DFT results

When a defect pair of antisite C on the Si sublattice and Ti substituting for Si in 4H-SiC (4H polytype, charge 0, C1 symmetry) is calculated with r2SCAN (remark: the defect has a further local mode, which wasn't calculated), the interatomic distance d_C–C from the defect C, averaged over 3 adjacent C atoms is 1.658 Å and the total spin magnetic moment is 0 μ_B.
When wurtzite AlN alloyed with Sc at 50% of cation sites, where Sc-containing and Sc-free basal cation planes alternate (stress-free, Al24Sc24N48 cell, single domain) is calculated with r2SCAN+rVV10 (remark: functionals disagree widely), the d33 is 20.5 pm/V and the d33,f with in-plane substrate clamping, along c is 9.61 pm/V.
When an O atom (bonded to 2 In, 1 Ga and 1 Zn; 3.29 Å from the defect) at an O vacancy (charge 0; the missing O was bonded to 3 In and 1 Ga; nearest metals Ga at 1.4 Å, In at 1.9 Å, In at 2.2 Å, In at 2.6 Å and Ga at 3.4 Å) in amorphous InGaZnO4 is calculated with LAK on r2SCAN geometries (remark: such values missed their lab check; a learned potential made the glass), the ¹⁷O NMR quadrupolar coupling parameter C_Q is -1.54 MHz.
When the gas-phase reaction Ga(NEtMe)3 + H2S → Ga(NEtMe)2(SH) + HNEtMe is calculated with ωB97M-V//PBE0-D3(BJ) (remark: not checked against measurements; the reactants first form a complex; the barrier from the reactants' complex may be much higher), the ΔH‡ (298 K), one step, relative to separated reactants is -5.0 kJ mol⁻¹, the Gibbs free energy of activation at 298 K and 1 bar (one step, relative to separated reactants) is 45 kJ mol⁻¹, the Gibbs free energy of activation at 500 K and 1 bar (one step, relative to separated reactants) is 80 kJ mol⁻¹ and the Gibbs free energy of activation at 700 K and 1 bar (one step, relative to separated reactants) is 115 kJ mol⁻¹.
When a free-standing 0.66 nm thick (100) film of CoSi [P213, no. 198] (12 atomic layers, both faces Co/Si-terminated and cut 1.32 Å above the next Co/Si layer) is calculated with r2SCAN (remark: magnetic here, unlike the bulk, perhaps spuriously), the relaxed interlayer distance between layers 1 and 2 from the top is 0.152 Å, the relaxed interlayer distance between layers 2 and 3 from the top is 1.177 Å and the relaxed interlayer distance between layers 3 and 4 from the top (negative because their order is reversed) is -0.072 Å.
When the ligand exchange [TaO(OH)3(H2O)2] + C2F3O2⁻ + H⁺ → [Ta(C2F3O2)(OH)4(H2O)] + H2O in water (ligand, in any protonation state: trifluoroacetate) is calculated with ωB97M-V/SMD//B3LYP-D4 with 12 explicit outer waters plus a DLPNO-CCSD(T) correction found without them (remark: not checked against measurements, and ωB97M-V/SMD's mean absolute error on binding constants is 1.8 log units), the log K at 25 °C is 0.1.
When the gas-phase reaction W(C6H6)2 → W(C6H6) + C6H6 is calculated with r2SCAN-D4//PBE0-D3(BJ) (remark: not checked against measurements; a ground state's spin is unsure), the heat of reaction, ΔH, at 298 K is 385.3 kJ mol⁻¹.
When gaseous V(SiH3)3 (name: tris(silyl)vanadium) is calculated with r2SCAN-D4//ωB97X-D3(BJ) (remark: not checked against measurements), the vertical IE is 7.06 eV, the adiabatic IE with rearrangement upon ionization is 5.85 eV, the vertical electron affinity is 1.24 eV, the electron affinity E(optimized neutral) − E(optimized anion) is 2.43 eV and the vertical electron detachment energy of the anion is 3.00 eV.
We ran PBEsol on HSE06 geometries on As substituting for Al in wurtzite AlN (charge -3, spin 1/2, about C1 symmetry, nucleus: N with 4 Al at 1.81 to 2.04 Å, 2.42 Å from the atom with the most spin) (remark: this charge is never the stable one) and found that its isotropic ¹⁴N hfcc is 4.83 MHz, its nitrogen-14 anisotropic hyperfine parameter (A∥ − a)/2 is 2.02 MHz, its quadrupolar coupling constant CQ for nitrogen-14 is 0.28 MHz and its net spin within the atom's Voronoi cell is 0.041 electrons.
When the reaction O-H* + InCp → O-In* + CpH (InCp = (cyclopentadienyl)indium) at a full inhibitor layer of (dimethylamino)trimethylsilane (bound by SiMe3(NMe2) + H* → SiC3H9* + C2H7N; 2.8 per nm²) on a-SiO2 with a surface OH coverage of 4.1 per nm² (1.45 nm² cell, gas at 10 Pa) is calculated with transition-state theory on optB88-vdW//r2SCAN+rVV10 (remark: not checked against measurements; one patch of a glass that a learned potential made; the slab has a lower form; with estimated vibrations), the log10 of the site-normalized net reaction rate in s⁻¹ at 150 °C, with competing channels neglected is -9.8, the log10 of the site-normalized net reaction rate in s⁻¹ at 250 °C, with competing channels neglected is -7.8 and the log10 of the site-normalized net reaction rate in s⁻¹ at 350 °C, with competing channels neglected is -6.3.
We ran ωB97M-V/C-PCM//B3LYP-D4 with no outer waters on the aqueous equilibrium [HfF5(H2O)2]⁻ + F⁻ ⇌ [HfF6]²⁻ + 2 H2O (remark: the same calculation in ωB97M-V/SMD missed its lab check) and found that its log10 K_assoc at T = 25 °C is 20.0.
When a defect pair of Sc substituting for Ga and a vacant Ga site in wurtzite GaN (net spin 2 μB at charge -1 and 1 μB at charge -2) is calculated with r2SCAN (remark: such values missed their lab check), the emission FWHM at 0 K for electron capture in charge state -1 is 0.31 eV and the spectral width of the emission at T = 0 K (h⁺ capture, initial q = -2) is 0.32 eV.
When the reaction Ru(cymene)(chd)* → Ru(cyclo[CH2CHCHCHCHCH])(cymene)* + H* on Ru(0001) precovered with 3.8 NH per nm² (1.59 nm² cell, chd: 1,3-cyclohexadiene, cymene: p-cymene) is calculated with harmonic transition-state theory on r2SCAN+rVV10//rev-vdW-DF2 (remark: the same calculation in rev-vdW-DF2 missed its lab check on clean surfaces' barriers; may be too fast, as any rise to the separated fragments isn't counted), the log10(k1/s⁻¹), forward step, T = 200 °C is 6.9, the log10(k1/s⁻¹), forward step, T = 300 °C is 8.0 and the log10(k1/s⁻¹), forward step, T = 400 °C is 8.7.
When polar orthorhombic (Pca21) ZrO2 with La on 12.5% of the cation sites and compensating vacancies on 3.12% of the O sites ((001) film at +2% biaxial strain, one quasi-random Zr28La4O62 cell) is calculated with r2SCAN+rVV10 (remark: the polar phase is strongly distorted), the effective coordination number of lanthanum is 7.2, the average bond length of La is 2.443 Å, the effective coordination number of zirconium is 6.3, the average bond length of Zr is 2.151 Å, the effective coordination number of oxygen is 3.2 and the average bond length of O is 2.168 Å.
We ran r2SCAN+rVV10 on SiH3(NMe2) adsorbed on Ge(100)-(2×1), with one OH and one H on each dimer, and every OH on the same side of the row (coverage 0.78 per nm², reacted: SiC2H10NO (with OH from the surface, on Ge)) (remark: not checked against measurements; other products may be lower) and found that its reactive adsorption energy E_ads vs. gas-phase adsorbate (more negative = stronger binding) is -0.96 eV.
We ran optB88-vdW//rev-vdW-DF2 on the CCH2CH2CHCCH2CHC + O → CCH2CH2CCCH2CHC + OH reaction with all species adsorbed on Ir(211) (remark: the same calculation in rev-vdW-DF2 missed its lab check) and found that its activation energy relative to the separately adsorbed reactants is 1.42 eV.
When Ta diffusing by the vacancy mechanism in MoSi2 [I4/mmm, no. 139] (on Mo's site, paired with a vacancy of Mo, rich limits set by the pure elements or spontaneous vacancies, ignoring other compounds) is calculated with PBEsol on r2SCAN geometries (remark: the same calculation in r2SCAN missed its lab check; may not be converged with the cell's size; a structure wasn't relaxed in its final electronic state; an upper bound; diffusion in real samples may be far faster), the diffusion activation energy at the equilibrium vacancy concentration under Mo-rich conditions is 10.05 eV and the diffusion activation energy at the equilibrium vacancy concentration under Si-rich conditions is 8.25 eV.
When interstitial Mo in diamond cubic Si [Fd-3m] (net spin 1 μB at charge +1 and 0 μB at charge 0) is calculated with HSE06 (remark: from an extrapolated curve; such barriers missed their lab check, and real ones can be far lower), the classical hole capture barrier at charge 0 from the configuration coordinate diagram is 0.16 eV.
When the F dopant at the O site of amorphous In-Ga-O with cation ratio In:Ga = 1:1 (at an O site originally bonded to Ga at 1.85 Å, Ga at 1.88 Å, Ga at 2.04 Å, Fermi level at the conduction band minimum, against ½F2 and ½O2) is calculated with HSE06 (relaxed in HSE06) (remark: a learned potential made the glass; not checked against measurements; one site in one model; includes a lasting rearrangement of the glass), the E_form, charge state +1 is -0.69 eV.
When gaseous GeMe3 (name: trimethylgermanium) is calculated with ωB97M-V without VV10//ωB97X-D3(BJ), the μ is 0.50 D.
We ran DLPNO-CCSD(T)/CBS//B3LYP-D4 plus ωB97M-V/SMD solvation on neutral Si–N hydrolysis of Si(NHSiH3)2(NH2)-NH2 (Si3N4 cluster model) in water (3 further explicit waters, in pure water, associative path) (remark: this method missed its lab check) and found that its ΔGRC relative to isolated reactants (T = 25 °C) is 19.5 kJ mol⁻¹, its Gibbs free energy of the first transition state (Si-O bond formation) relative to the separated reactants at 25 °C is 91.8 kJ mol⁻¹, its G_rel of the intermediate (adduct, 25 °C, separated reactants as reference) is -2.0 kJ mol⁻¹, its free energy of the second transition state (Si–N bond breaking) relative to the isolated reactants at 25 °C is 2.6 kJ mol⁻¹ and its ΔG(separated reactants → product complex) at 25 °C is -32.4 kJ mol⁻¹.
We ran HSE06-D3(BJ)//r2SCAN+rVV10 on the reaction MoO2Cl2 → MoO2Cl* + Cl* (dissociative adsorption) on uncovered monoclinic WO3(001) (1.08 nm² cell) (remark: r2SCAN+rVV10 missed its lab check on barriers) and found that its activation barrier from the adsorbed state is 0.50 eV, its ΔETS with reactants at infinite separation as reference is -0.53 eV, its reverse reaction barrier is 0.03 eV and its overall activation energy, largest rise from any state to a later one is 0.50 eV.
When the reaction Mo(NMe2)4 → C8H23MoN4* + H* (by C-H scission, on the surface's metal atoms; Mo(NMe2)4 = tetrakis(dimethylamido)molybdenum) on clean TiN(100) (1.16 nm² cell, gas at 10 Pa) is calculated with transition-state theory on optB88-vdW//r2SCAN+rVV10 (remark: r2SCAN+rVV10 missed its lab check on sticking probabilities; crowded by its periodic images; other bonds change too; the path was followed in a higher electronic state), the base-10 logarithm of the reverse rate coefficient in s⁻¹ at 250 °C is 6.5.
When Al0.75Sc0.25N, layered hexagonal, buckling suppressed by constraint, Y dopant on 8.33% of cation sites (clamped to the wurtzite phase's (0001) plane at +3% biaxial strain, one quasi-random Al32Sc12Y4N48 cell) is calculated with r2SCAN+rVV10, the effective coordination number of aluminum is 4.1, the average bond length of Al is 1.935 Å, the effective coordination number of yttrium is 4.7, the average bond length of Y is 2.198 Å, the effective coordination number of scandium is 4.6 and the average bond length of Sc is 2.091 Å.
When Ru substituting for Hf in m-HfO2 (in its lowest form at each charge) is calculated with HSE06 (remark: the supercell may bias an open shell's anisotropy; not checked against measurements), the min eig(Pij), elastic dipole tensor, q = +1, EF − E_VBM = 0 (positive for expansion) is -13.3 eV, the middle principal elastic dipole moment at charge +1, Fermi level at VBM (sign convention: positive expands the crystal) is -3.1 eV and the maximum eigenvalue of the elastic dipole tensor Pij for q = +1 and EF = E_VBM (positive = expansive) is 3.9 eV.
We ran ωB97M(2)//PBE0-D3(BJ) on the gas-phase reaction Zr(NMe2)(OH)3 → Zr(NMe2)(OH)2 + OH (remark: not checked against measurements) and found that its bond dissociation energy at 298 K (as an enthalpy) is 516.5 kJ mol⁻¹.
When a vacant Si site in LuSi [Cmcm, no. 63] is calculated with r2SCAN + transition-state theory with r2SCAN vibrations (remark: this method missed its lab check on diffusion in compounds; a lower path may exist), the log10 of the defect diffusion coefficient along the a axis in cm²/s at 300 °C is -36.9.
We ran collision-limit rate theory on ωB97M-V//ωB97X-D3(BJ) on the gas-phase reaction CoCp(CO) + SiH(OSiH3)3 → CoH(Si(OSiH3)3)Cp(CO) (second reactant: a molecular model of a hydride; surface modeled: silica) (remark: not checked against measurements; no saddle was found, and the real rate may be far lower; needs a change of spin, so may be far slower; the bond is only partly broken in the product) and found that its common logarithm of an upper bound on the second-order rate constant in cm³/molecule/s (100 °C, singlet reaction path, infinite-pressure limit) is -9.6, its common logarithm of an upper bound on the second-order rate constant in cm³/molecule/s (200 °C, singlet reaction path, infinite-pressure limit) is -9.6, its common logarithm of an upper bound on the second-order rate constant in cm³/molecule/s (300 °C, singlet reaction path, infinite-pressure limit) is -10.0 and its common logarithm of an upper bound on the second-order rate constant in cm³/molecule/s (400 °C, singlet reaction path, infinite-pressure limit) is -10.8.
We ran DLPNO-CCSD(T)/CBS//B3LYP-D4 plus ωB97M-V/SMD solvation on the aqueous cleavage of the Si-N bond of Si(OH)3-NHCH3 (a cluster model of SiCN) by F⁻ (3 further explicit waters, etchant at 1 mol/L, an alternative to the lowest path found, associative path) (remark: this method missed its lab check; ωB97M-V's Si-N barriers are far below those from measured etch rates) and found that its maximum Gibbs energy rise from the reactants or any minimum to a later transition state at 25 °C is 57.9 kJ mol⁻¹.
We ran r2SCAN on the N dopant at the O site of amorphous Ga-Zn-O with cation ratio Ga:Zn = 1:5 (at an O site originally bonded to Ga at 1.82 Å, Ga at 1.84 Å, Zn at 1.98 Å) (remark: a learned potential made the glass; not checked against measurements, and a related check on crystals missed; a single hole may be bound too weakly; one site in one model) and found that its charge-state transition level (0/-1) under the CBM is 0.85 eV and its charge-state transition level (0/-1) referenced to the VBM is 0.47 eV.
We ran transition-state theory on r2SCAN-D4//PBE0-D3(BJ) on the gas-phase reaction As(OMe)3 + NH3 → As(NH2)(OMe)2 + MeOH (remark: not checked against measurements; the barrier from the reactants' complex may be much higher) and found that its decadic logarithm of the rate per molecule (s⁻¹) at T = 200 °C with 100 Pa of the co-reactant is -10.7, its decadic logarithm of the rate per molecule (s⁻¹) at T = 300 °C with 100 Pa of the co-reactant is -8.5 and its decadic logarithm of the rate per molecule (s⁻¹) at T = 400 °C with 100 Pa of the co-reactant is -6.9.
When decomposition of adsorbed SiCl(CH3)3 to adsorbed SiCl(CH3)2 and adsorbed CH3 on the Mo(110) surface is calculated with r2SCAN+rVV10//rev-vdW-DF2 (remark: the same calculation in rev-vdW-DF2 missed its lab check; the path may rise further; only an estimate, as no saddle converged; a reactant or product has no intact minimum; further bonds break past the saddle), the activation barrier relative to the adsorbed reactant is 0.42 eV and the transition-state energy relative to the gas-phase reactant is -0.37 eV.